Simulation summary

Q: What does DFT-PBEsol give for RuCu$_3$Al$_4$ [Cmmm]?
A: The lowest optical phonon at the zone centre (negative if imaginary) is 103.2 cm⁻¹, the electron-phonon coupling constant λ is 0.466 and the electrons' mean free path at 300 K is 10.69 nm.

Task: estimate the DFT-PBEsol result for BaNiZnCl$_6$ [P312].
Answer: lowest optical phonon at the zone centre (negative if imaginary) 54.65 cm⁻¹

Task: estimate the DFT-PBEsol result for HgPbSn$_2$S$_3$Se [Pm].
Answer: lowest optical phonon at the zone centre (negative if imaginary) 35.10 cm⁻¹

Q: What does EAM (force field) give for CoPt$_4$Ni [P4/mmm] (+2.25% uniaxial strain along [100])?
A: The lowest optical phonon at the zone centre (negative if imaginary) is 58.31 cm⁻¹.

Q: What does SOGGA give for SnSi6C [Pm] (remark: doubtful)?
A: The lowest optical phonon at the zone centre (negative if imaginary) is 41.01 cm⁻¹.

Task: estimate the PET-OMAD-S (machine-learned potential) result for Be$_2$ZnHgS$_4$ [P$\bar{4}$2m].
Answer: lowest optical phonon at the zone centre (negative if imaginary) 67.85 cm⁻¹

Task: estimate the PET-OMat-S (machine-learned potential) result for CdBe$_2$S$_2$Se [Imm2].
Answer: lowest optical phonon at the zone centre (negative if imaginary) 83.24 cm⁻¹

Q: What does hybrid DFT (HSE06) give for tetragonal perovskite KNbO$_3$ (remark: doubtful: two programs disagree under PBEsol)?
A: The lowest optical phonon at the zone centre (negative if imaginary) is -122.8 cm⁻¹.

Task: estimate the SevenNet-l3i5 (machine-learned potential) result for Zr$_3$Cu$_2$ [I4/mmm].
Answer: lowest optical phonon at the zone centre (negative if imaginary) 79.16 cm⁻¹

Task: estimate the DFT-PBEsol result for Ga3BP4 [R3m].
Answer: lowest optical phonon at the zone centre (negative if imaginary) 68.13 cm⁻¹, mean lattice thermal conductivity at 300 K 24.93 W/(m K), lattice thermal conductivity across the c axis at 300 K 25.74 W/(m K), lattice thermal conductivity along the c axis at 300 K 23.32 W/(m K) and mean lattice thermal conductivity at 300 K with a single isotope of each element 26.10 W/(m K)

Task: estimate the PET-OMAD-S (machine-learned potential) result for ScZrBi [I4/mmm].
Answer: lowest optical phonon at the zone centre (negative if imaginary) 66.91 cm⁻¹

Q: What does DFT-PBEsol give for InVSe$_2$ [P$\bar{6}$m2] (+0.75% shear strain between [0001] and [1-100])?
A: The lowest optical phonon at the zone centre (negative if imaginary) is 18.56 cm⁻¹.